Simulation summary

Compound & Symmetry & System & Theory & Remark & Result \\
\hline
free pair of neutral zinc and rhodium atoms & - & spin-polarized (unrestricted), lowest state found & scalar-relativistic Hartree-Fock & unlike r2SCAN's & net number of unpaired spins (2 Å apart) 3; net number of unpaired spins (2.2 Å apart) 3 \\
gas-phase dissociative ionization e⁻ + MoCp(CO)3 → MoCp(CO)2⁺ + CO + 2 e⁻ & - & - & ωB97M-V//ωB97X-D3(BJ) & not checked against measurements; far from the other functionals; a ground state's spin is unsure & thermochemical threshold energy at 0 K 8.71 eV \\
model 2 of the amorphous SiO2/amorphous InGaZnO4 heterostructure & - & Si atom (bonded to 3 O at 1.63 to 1.64 Å and 1 N at 1.70 Å; bonded to the added N; 5.7 Å into the amorphous SiO2 from the interface) at an O vacancy with added NH (charge 0; 6.3 Å into the amorphous SiO2 from the interface) in a stack & r2SCAN ΔSCF on HSE06 geometries & atoms' shifts narrowly missed their lab check; one small model of the interface; the frozen core made Si's shifts 12% too large in test molecules & core-level Si 2p binding-energy shift (relative to the same atom without the defect) -0.40 eV \\
gas-phase dissociation WO2(NMe2)2⁻ → WO2(NMe2)⁻ + NMe2 & - & - & ωB97M-V//ωB97X-D3(BJ) & not checked against measurements & dissociation energy at 0 K 2.61 eV \\
Rh(acac)(CO)2 adsorbed on Si-terminated MnP-type RhSi(011) (axes b < a < c) & - & acac: acetylacetonate & rev-vdW-DF2 & this method missed its lab check & adsorption energy (negative if bound) -2.92 eV; formation energy (against Rh(s), CH4(g), H2O(g) and H2(g)) 6.81 eV \\
transition state in the aqueous cleavage of the Zn-O bond of Zn(OH)(H2O)2-OGa(OH)2(H2O) (a cluster model of an oxide of In, Ga, Zn or Sn, such as IGZO or ITO) by water & - & 3 further explicit waters, in pure water, hydrolysis; at this point: Zn-O breaks & B3LYP-D4/C-PCM & - & Zn-O distance (bond to the leaving group) 2.929 Å; magnitude of the imaginary frequency 63 cm-1 \\
CH3F* dissociation to CH3* + F* on the IrAl(110) surface exposing both Al and Ir & - & - & RPBE//rev-vdW-DF2 & not checked against measurements & reaction energy (each species adsorbed separately) -0.94 eV \\
dissociation step *CCNC → *C2 + *CN on the (110) facet of CoAl terminated by both Al and Co & - & - & r2SCAN+rVV10//rev-vdW-DF2 & the same calculation in rev-vdW-DF2 missed its lab check; the slab's lower magnetic state isn't used & activation barrier from the adsorbed reactant 0.83 eV \\
BH(CF3)⁺ formation from gas-phase BH2(CF3) (e⁻ + BH2(CF3) → BH(CF3)⁺ + H + 2e⁻) & - & - & r2SCAN-D4//ωB97X-D3(BJ) & not checked against measurements & thermochemical threshold energy at 0 K 13.38 eV \\
tetragonal Al3Ti & I4/mmm & O atoms randomly occupying interstitial sites, D0₂₂-type, defect-to-lattice-site ratio 3.1:100 & LDA on PBEsol geometries & - & density of states at the Fermi level 0.46 states/(eV atom) \\
Cu adatom on Cu(100), ε_biax = +3% & - & - & GGA-PBEsol & the same calculation in r2SCAN+rVV10 missed its lab check on metal adatoms & adsorption energy from the free atom (negative if bound) -3.426 eV \\
elementary step (CH3)3CN* → CH3C(CH2)(CH3)N* + H* on the N-terminated (10-11) surface of ε-phase TaN & - & - & harmonic transition-state theory on rev-vdW-DF2 & this method missed its lab check on barriers & log10 of the forward rate constant in s⁻¹ (200 °C) 1.6; log10 of the forward rate constant in s⁻¹ (300 °C) 3.4; log10 of the forward rate constant in s⁻¹ (400 °C) 4.7; log10 of the backward rate constant in s⁻¹ (300 °C, per site at unit coverages) -0.8 \\
bare Mo(110) & - & bis(tert-butylimido)bis(dimethylamido)molybdenum adsorbed on a full inhibitor layer of bis(dimethylamino)dimethylsilane (bound by SiMe2(NMe2)2 → SiC6H17N2* + ½ H2; 2.0 per nm²), 1.54 nm² cell & optB88-vdW//r2SCAN+rVV10 & not checked against measurements & molecular adsorption energy (negative if bound) -1.02 eV \\
oxygen vacancy (V_O) close to the interface between amorphous Al2O3 and amorphous InGa3Zn2O8 & - & interface 1, depth 3.2 Å into a-Al2O3, 4 aluminum neighbors & r²SCAN & one site in one model; one charge is only metastable; the same calculation in HSE06 missed its lab check & transition level above valence band of amorphous InGa3Zn2O8 (+1/0) 3.10 eV \\
orthorhombic Ca4Ni4Ge3 & Cmcm & r2SCAN-optimized geometry with lattice parameters a < b < c & r2SCAN+SOC & - & ballistic conductance per area (across the (001) plane) 0.297 ×10¹⁵ S/m²; ballistic conductance per area (across the (100) plane) 0.506 ×10¹⁵ S/m²; ballistic conductance per area (across the (010) plane) 0.0851 ×10¹⁵ S/m²; ballistic conductance per area (across the (110) plane) 0.473 ×10¹⁵ S/m²; ballistic conductance per area (across the (101) plane) 0.508 ×10¹⁵ S/m²; ballistic conductance per area (across the (011) plane) 0.167 ×10¹⁵ S/m² \\
gas-phase dissociative electron attachment e⁻ + THF → C4H7O (SMILES [CH]1CCCO1) + H⁻ & - & parent molecule: tetrahydrofuran & B2GP-PLYP-D3(BJ)//ωB97X-D3(BJ) & not checked against measurements & thermochemical threshold energy at 0 K 3.34 eV \\
gaseous MnMe(CO) & - & name: carbonyl(methyl)manganese & ωB97M-V//ωB97X-D3(BJ) & a structure keeps a stray imaginary mode & ground-state spin multiplicity 5 \\
amorphous In-Zn-O with In:Zn = 1:1 & - & In atom (bonded to 5 O; 2.58 Å from the defect) at interstitial H (charge +1; as a hydroxyl; nearest metals Zn at 2.2 Å, Zn at 2.4 Å, Zn at 2.5 Å, In at 2.6 Å and In at 2.7 Å) & r²SCAN & such values missed their lab check, which had only other elements; a learned potential made the glass; includes a lasting rearrangement of the glass; the sign means little, as η is near 1 & quadrupole coupling C_Q of ¹¹⁵In -203 MHz; field-gradient asymmetry η 0.94 \\
amorphous indium gallium zinc oxide with an atomic ratio of In:Ga:Zn = 3:1:2 & - & O atom (bonded to 2 In and 1 Ga; 3.02 Å from the defect) at interstitial H (charge -1; as a hydroxyl; nearest metals Zn at 2.3 Å, In at 2.4 Å, In at 2.7 Å, In at 2.8 Å and In at 3.0 Å) & r²SCAN & not checked against measurements; a learned potential made the glass; metals trap two of the electrons, and in HSE06 such forms are almost never as stable as charge +1; includes a lasting rearrangement of the glass; without the cell's charged background, about 0.2 eV higher per unit of positive charge; with the core hole its sign may differ & initial-state O 1s binding-energy shift (relative to its element's mean in the defect-free film) -0.11 eV; initial-state O 1s binding-energy shift (relative to the same atom without the defect) 0.07 eV \\
C2/m β-Ga2O3 with 2.5% Mo substitution on the Ga sublattice (9.5×10²⁰ dopants/cm³) & - & charge-neutral periodic doping, site bonded to 6 oxygen atoms, cell fixed to the undoped r2SCAN lattice, no spin-orbit interaction & r²SCAN & not checked against measurements & theoretical mean energy of the second-lowest majority-spin impurity band in the gap (above the valence band edge) 2.66 eV; theoretical bottom of the second-lowest majority-spin impurity band in the gap (above the valence band edge) 2.62 eV; theoretical top of the second-lowest majority-spin impurity band in the gap (above the valence band edge) 2.70 eV; filling of the second-lowest majority-spin impurity band in the gap 100 %; share on Mo of the second-lowest majority-spin impurity band in the gap 79 %; share on Mo's neighbors of the second-lowest majority-spin impurity band in the gap 14 % \\
pseudomorphic Al on W(110) & - & - & r2SCAN+rVV10 & this method missed its lab check on wetting & energy per atom to add monolayer 1 from the unstrained bulk metal (negative if it wets) -0.94 eV; energy per atom to add monolayer 2 from the unstrained bulk metal -0.19 eV; energy per atom to add monolayer 3 from the unstrained bulk metal 0.06 eV; change in surface energy from the first monolayer, against the bulk metal -2.14 J/m²; binding energy per atom of the first monolayer against free atoms (positive if bound) 4.68 eV; energy per atom to bury the first monolayer under the substrate's top layer 1.13 eV \\
unmodified ruthenium (0001) & - & ordered monolayer of the amine C12H27N (R-NH2 → RNH2*, R = dodecyl), 4.54 molecules per square nanometre, with 2 in the computational cell & rev-vdW-DF2 & not checked against measurements & reaction energy per molecule (from the uncoated surface and the gas, negative if favourable) -1.98 eV; reaction energy per area (from the uncoated surface and the gas, negative if favourable) -9.0 eV/nm²; work function of the uncoated surface 5.34 eV \\
gaseous RuI2(CO)⁺ & - & doublet, cation of: carbonyldiiodoruthenium & B2GP-PLYP-D3(BJ)//ωB97X-D3(BJ) & a ground state's spin is unsure & electronic energy of the quartet relative to the doublet 0.21 eV \\
thermal ALD, film: TaSi2, starting surface: TaSi2(10-12), Si-terminated, pulse sequence: Ta(CH3O)5, SiH3N(CH3)2 & - & doses: 10 Pa for 2 s then 100 Pa for 10 s, with 5 s purges & a mean-field microkinetic model on RPBE//rev-vdW-DF2 (worse than guessing on published processes) & this model missed its lab check; growth from the precursor alone may be false; the model has no sink for the precursor's carbon, so any that stays limits growth; saturation is unsure, as dense layers rebuild the surface; no growth of TaSi2; that may be false, as this functional puts deposition too far uphill & net Si growth per cycle (400 °C) 0.00 atoms/nm²; net Ta growth per cycle (400 °C) 0.00 atoms/nm² \\